DFT results

1. Mo1 Nb1 Se8 W2 (space group Pmm2): r2SCAN+rVV10 (remark: doubtful: it includes the strain energy of another functional's geometry) E_f -0.7 eV/atom
2. Cd1 Hg1 S2 (space group R3m): revPBE+D3 E_f -0.5 eV/atom